DFT results

Compound, Space group, Functional, Remark, Result
SrGa2Te4, I422, r2SCAN+rVV10 and r2SCAN, signs depend on the cell's orientation, piezoelectric stress coefficient (e14) -0.09 C/m²
low-temperature argyrodite Li₆AsS₅I, -, r2SCAN, signs depend on the cell's orientation, piezoelectric stress coefficient (e31) -0.17 C/m²; piezoelectric stress coefficient (e32) -0.12 C/m²; piezoelectric stress coefficient (e33) 0.25 C/m²; piezoelectric stress coefficient (e35) -0.03 C/m²
CeHf₃O₈, P1, r2SCAN, signs depend on the cell's orientation, piezoelectric stress coefficient (e11) 0.28 C/m²; piezoelectric stress coefficient (e12) 0.18 C/m²; piezoelectric stress coefficient (e13) 0.88 C/m²; piezoelectric stress coefficient (e14) 0.23 C/m²; piezoelectric stress coefficient (e15) 0.31 C/m²; piezoelectric stress coefficient (e16) 0.49 C/m²
Cs₂CdV₂O₆Cl₂, Cm, r2SCAN, signs depend on the cell's orientation, piezoelectric stress coefficient (e11) 0.30 C/m²; piezoelectric stress coefficient (e12) -0.37 C/m²; piezoelectric stress coefficient (e13) -0.11 C/m²; piezoelectric stress coefficient (e15) -0.14 C/m²; piezoelectric stress coefficient (e24) 0.10 C/m²; piezoelectric stress coefficient (e26) 0.02 C/m²